Simulation summary

When an yttrium atom occupying a strontium lattice site (3-fold site) in Sr₅Bi₃ (space group P6₃/mcm, no. 193) (1 of 20 replaced) is calculated with GGA-PBEsol, the density of states within about 0.4 eV of the Fermi level is 0.364 states/eV per atom.

We ran r2SCAN+SOC on Ba₂Pd₄AuSn₃ (space group P-4m2, no. 115) and found that its density of states within about 0.4 eV of the Fermi level is 0.514 states/eV per atom.

We ran OFR2 on In5Sn (space group R32) (remark: doubtful) and found that its density of states within about 0.4 eV of the Fermi level is 0.538 states/eV per atom.

We ran SCAN+rVV10 on Ag₃In₅Sn (space group Cm, no. 8) and found that its density of states within about 0.4 eV of the Fermi level is 0.377 states/eV per atom.

We ran GGA-PBEsol on Ba₄Au₃Al (space group Pmm2, no. 25) and found that its density of states within about 0.4 eV of the Fermi level is 0.767 states/eV per atom.

When Ta2TiC2Si (space group I4mm) is calculated with r²SCAN, the density of states within about 0.4 eV of the Fermi level is 0.284 states/eV per atom.

We ran r²SCAN on BaRh6Si4 (space group P-6m2) and found that its density of states within about 0.4 eV of the Fermi level is 0.340 states/eV per atom.

When half-Heusler DyPdBi is calculated with GGA-PBEsol, the density of states within about 0.4 eV of the Fermi level is 2.017 states/eV per atom, the spin polarisation near the Fermi level is -88.99 % and the largest spin moment on one atom is 4.744 μB.

We ran r²SCAN on a neutral magnesium-site vacancy in Mg₂LaNi₉ (space group R-3m, no. 166) (supercell of 36 atoms) and found that its density of states within about 0.4 eV of the Fermi level is 0.931 states/eV per atom, its spin polarisation near the Fermi level is -49.17 %, its net spin moment of the cell is 10.18 μB and its largest spin moment on one atom is 0.496 μB.

When a manganese atom occupying an iridium lattice site in La₅Ir₂O₁₂ (space group C2/m, no. 12) (1 of 4 replaced) is calculated with HSE06, the density of states within about 0.4 eV of the Fermi level is 0.006 states/eV per atom, the net spin moment of the cell is 2 μB and the largest spin moment on one atom is 2.792 μB.

When neutral antisite arsenic on the antimony sublattice in ordered HfSb₀.₅As₀.₂₅P₀.₂₅ (space group P-3m1, no. 164) (supercell of 32 atoms) is calculated with BLYP (remark: doubtful), the density of states within about 0.4 eV of the Fermi level is 0.285 states/eV per atom.

We ran GGA-PBEsol on a tantalum atom occupying a copper lattice site in L12-ordered Au₃Cu (1 of 8 replaced) and found that its density of states within about 0.4 eV of the Fermi level is 0.421 states/eV per atom.